Calculated properties

crystal, system, method, remark, core-level C 1s binding-energy shift (relative to C bonded to 3 H and C in gaseous AcOH) [eV]
"dried amorphous SiO2 substrate with exposed, strained silicon sites and 1.4 × 10¹⁴ free OH groups per cm²", "C atom (in C2H3O2; bonded to 3 H and C) of reacted acetic acid (split into C2H3O2 (on Si) and H (on O)), surface concentration Γ = 0.69 nm⁻²", PBEsol ΔSCF on r2SCAN+rVV10 geometries, "not checked against measurements; one small patch, and a learned potential made the glass; the surface is metastable, as it has a lower form; other products may be lower", -0.03